[r2SCAN+rVV10 shifted to the HSE06 gap] NaGdCl4 (space group P-1): long-wavelength limit of the optical refractive index n∞ = 1.73, ε∞ = 2.99, refractive index at 589 nm = 1.75, long-wavelength Δn = 0.028, optical birefringence at 589 nm = 0.030, Abbe's number = 49
[r2SCAN shifted to the HSE06 gap] 6H-ZnSe (space group P63mc): long-wavelength limit of the optical refractive index n∞ = 2.46, ε∞ = 6.04, refractive index at 589 nm = 2.62, long-wavelength Δn = 0.005, optical birefringence at 589 nm = 0.004, E_onset (direct absorption, α = 1/μm) = 2.47 eV [experiment: ZnSe (F-43m): refractive index = 2.41 (at 10600 nm); ZnSe (cubic, F-43m): electronic permittivity = 5.9]
[r2SCAN shifted to the HSE06 gap] Na4GaCl5 (space group C2/m): long-wavelength limit of the optical refractive index n∞ = 1.73, ε∞ = 3.00, refractive index at 589 nm = 1.77, long-wavelength Δn = 0.013, optical birefringence at 589 nm = 0.013, Abbe's number = 26
[r2SCAN shifted to the HSE06 gap] MgSO4 (space group F-43m): long-wavelength limit of the optical refractive index n∞ = 1.37, ε∞ = 1.86, refractive index at 589 nm = 1.37, Abbe's number = 81, E_onset (direct absorption, α = 1/μm) = 8.67 eV, calculated E_onset − Eg = 1.62 eV [experiment: MgSO4 (orthorhombic, Cmcm): refractive index = 1.56 (at 589 nm, single value)]
[r2SCAN+rVV10 shifted to the HSE06 gap] RbNdTe4 (space group P4/nbm): long-wavelength limit of the optical refractive index n∞ = 2.95, ε∞ = 8.70, refractive index at 589 nm = 4.04, long-wavelength Δn = 0.798, optical birefringence at 589 nm = 1.877, E_onset (direct absorption, α = 1/μm) = 1.89 eV
[r2SCAN shifted to the HSE06 gap] K3PmTm2O6 (space group C2/m): long-wavelength limit of the optical refractive index n∞ = 1.81, ε∞ = 3.27, refractive index at 589 nm = 1.83, long-wavelength Δn = 0.074, optical birefringence at 589 nm = 0.079, Abbe's number = 42
[r2SCAN shifted to the HSE06 gap] LiPd2O4 (space group Imma): long-wavelength limit of the optical refractive index n∞ = 2.61, ε∞ = 6.80, refractive index at 589 nm = 2.91, long-wavelength Δn = 0.116, optical birefringence at 589 nm = 0.289, E_onset (direct absorption, α = 1/μm) = 2.37 eV
[r2SCAN+rVV10 shifted to the HSE06 gap] BaGeS3 (space group P21/c): long-wavelength limit of the optical refractive index n∞ = 2.25, ε∞ = 5.08, refractive index at 589 nm = 2.35, long-wavelength Δn = 0.136, optical birefringence at 589 nm = 0.169, Abbe's number = 17
[r2SCAN+U shifted to the HSE06 gap] RbFePaO4 (space group Imma): long-wavelength limit of the optical refractive index n∞ = 1.92, ε∞ = 3.70, refractive index at 589 nm = 1.97, long-wavelength Δn = 0.131, optical birefringence at 589 nm = 0.137, Abbe's number = 27
[r2SCAN+U shifted to the HSE06 gap] SrNiCo2F8 (space group P2/m): long-wavelength limit of the optical refractive index n∞ = 1.52, ε∞ = 2.30, refractive index at 589 nm = 1.53, long-wavelength Δn = 0.028, optical birefringence at 589 nm = 0.029, Abbe's number = 68
[r2SCAN+rVV10 shifted to the HSE06 gap] K2ScCrSe4 (space group P2/m): long-wavelength limit of the optical refractive index n∞ = 2.56, ε∞ = 6.54, refractive index at 589 nm = 3.01, long-wavelength Δn = 0.258, optical birefringence at 589 nm = 0.567, E_onset (direct absorption, α = 1/μm) = 2.10 eV
[r2SCAN shifted to the HSE06 gap + SOC] CsBiZn2Br8 (space group R-3): long-wavelength limit of the optical refractive index n∞ = 2.07, ε∞ = 4.27, refractive index at 589 nm = 2.20, long-wavelength Δn = 0.011, optical birefringence at 589 nm = 0.020, E_onset (direct absorption, α = 1/μm) = 2.73 eV
[r2SCAN+rVV10 shifted to the HSE06 gap] NaY2PaS6 (space group R3): long-wavelength limit of the optical refractive index n∞ = 2.32, ε∞ = 5.41, refractive index at 589 nm = 2.46, long-wavelength Δn = 0.012, optical birefringence at 589 nm = 0.013, Abbe's number = 12
[r2SCAN shifted to the HSE06 gap] Cu2OCl2 (space group Fddd): long-wavelength limit of the optical refractive index n∞ = 2.07, ε∞ = 4.27, refractive index at 589 nm = 2.18, long-wavelength Δn = 0.153, optical birefringence at 589 nm = 0.177, Abbe's number = 10
[r2SCAN shifted to the HSE06 gap] Pb7Cl2F12 (space group P-6): long-wavelength limit of the optical refractive index n∞ = 1.93, ε∞ = 3.71, refractive index at 589 nm = 1.97, long-wavelength Δn = 0.028, optical birefringence at 589 nm = 0.031, Abbe's number = 32
[r2SCAN shifted to the HSE06 gap] CaPaAsO2 (space group I4mm): long-wavelength limit of the optical refractive index n∞ = 3.57, ε∞ = 12.7, refractive index at 589 nm = 3.79, long-wavelength Δn = 1.030, optical birefringence at 589 nm = 0.063, E_onset (direct absorption, α = 1/μm) = 0.87 eV
[r2SCAN shifted to the HSE06 gap] RbTiIO6 (space group P312): long-wavelength limit of the optical refractive index n∞ = 1.83, ε∞ = 3.33, refractive index at 589 nm = 1.87, long-wavelength Δn = 0.129, optical birefringence at 589 nm = 0.147, Abbe's number = 27
[r2SCAN shifted to the HSE06 gap] BaAc2ZnO5 (space group I4/mcm): long-wavelength limit of the optical refractive index n∞ = 2.01, ε∞ = 4.03, refractive index at 589 nm = 2.04, long-wavelength Δn = 0.011, optical birefringence at 589 nm = 0.012, Abbe's number = 39
[r2SCAN+U shifted to the HSE06 gap] Na2LiTiCl6 (space group P1): long-wavelength limit of the optical refractive index n∞ = 1.73, ε∞ = 3.01, refractive index at 589 nm = 1.77, long-wavelength Δn = 0.020, optical birefringence at 589 nm = 0.025, Abbe's number = 24
[r2SCAN shifted to the HSE06 gap] Na4ZnP6O18·6H2O (space group P-1): long-wavelength limit of the optical refractive index n∞ = 1.50, ε∞ = 2.24, refractive index at 589 nm = 1.50, long-wavelength Δn = 0.032, optical birefringence at 589 nm = 0.033, Abbe's number = 83
[r2SCAN shifted to the HSE06 gap] Li2CeNpS4 (space group P2/m): long-wavelength limit of the optical refractive index n∞ = 2.44, ε∞ = 5.97, refractive index at 589 nm = 2.85, long-wavelength Δn = 0.272, optical birefringence at 589 nm = 0.695, E_onset (direct absorption, α = 1/μm) = 1.64 eV
[r2SCAN+rVV10 shifted to the HSE06 gap] CsCuCdS2 (space group Cmme): long-wavelength limit of the optical refractive index n∞ = 2.16, ε∞ = 4.66, refractive index at 589 nm = 2.25, long-wavelength Δn = 0.049, optical birefringence at 589 nm = 0.058, Abbe's number = 17
[r2SCAN shifted to the HSE06 gap] NaTaSb2O8 (space group Cmmm): long-wavelength limit of the optical refractive index n∞ = 1.99, ε∞ = 3.96, refractive index at 589 nm = 2.04, long-wavelength Δn = 0.163, optical birefringence at 589 nm = 0.181, Abbe's number = 30
[r2SCAN shifted to the HSE06 gap] Li3NpV2Se6 (space group P-1): long-wavelength limit of the optical refractive index n∞ = 2.89, ε∞ = 8.33, refractive index at 589 nm = 2.92, long-wavelength Δn = 0.665, optical birefringence at 589 nm = 0.736, E_onset (direct absorption, α = 1/μm) = 1.37 eV
[r2SCAN+rVV10 shifted to the HSE06 gap] C14H18Cl4MoN2 (space group C2/m): long-wavelength limit of the optical refractive index n∞ = 1.84, ε∞ = 3.39, refractive index at 589 nm = 1.89, long-wavelength Δn = 0.165, optical birefringence at 589 nm = 0.158, E_onset (direct absorption, α = 1/μm) = 3.43 eV
[r2SCAN+rVV10 shifted to the HSE06 gap] Rb2K2HgAs2 (space group R-3m): long-wavelength limit of the optical refractive index n∞ = 2.34, ε∞ = 5.49, refractive index at 589 nm = 2.97, long-wavelength Δn = 0.709, optical birefringence at 589 nm = 1.269, E_onset (direct absorption, α = 1/μm) = 2.05 eV
[r2SCAN shifted to the HSE06 gap + SOC] Tl5AtF8 (space group I-4): long-wavelength limit of the optical refractive index n∞ = 1.93, ε∞ = 3.74, refractive index at 589 nm = 2.01, long-wavelength Δn = 0.078, optical birefringence at 589 nm = 0.088, Abbe's number = 17
[r2SCAN shifted to the HSE06 gap + SOC] Ba2GeBi2 (space group P21/c): long-wavelength limit of the optical refractive index n∞ = 3.90, ε∞ = 15.2, refractive index at 589 nm = 3.36, long-wavelength Δn = 0.579, optical birefringence at 589 nm = 0.237, E_onset (direct absorption, α = 1/μm) = 0.71 eV
[r2SCAN+U shifted to the HSE06 gap] Bi2ZnFeO6 (space group R3): long-wavelength limit of the optical refractive index n∞ = 2.80, ε∞ = 7.82, refractive index at 589 nm = 2.61, long-wavelength Δn = 0.442, optical birefringence at 589 nm = 0.462, E_onset (direct absorption, α = 1/μm) = 1.22 eV
[r2SCAN+rVV10 shifted to the HSE06 gap] KNbOI4 (space group C2): long-wavelength limit of the optical refractive index n∞ = 2.44, ε∞ = 5.97, refractive index at 589 nm = 2.94, long-wavelength Δn = 0.487, optical birefringence at 589 nm = 1.185, E_onset (direct absorption, α = 1/μm) = 1.80 eV
[r2SCAN+U shifted to the HSE06 gap] YNiF6 (space group P-1): long-wavelength limit of the optical refractive index n∞ = 1.57, ε∞ = 2.48, refractive index at 589 nm = 1.60, long-wavelength Δn = 0.079, optical birefringence at 589 nm = 0.086, Abbe's number = 22
[r2SCAN shifted to the HSE06 gap] elpasolite Cs2NaBiF6: long-wavelength limit of the optical refractive index n∞ = 1.59, ε∞ = 2.54, refractive index at 589 nm = 1.61, Abbe's number = 49, E_onset (direct absorption, α = 1/μm) = 6.68 eV, calculated E_onset − Eg = 0.22 eV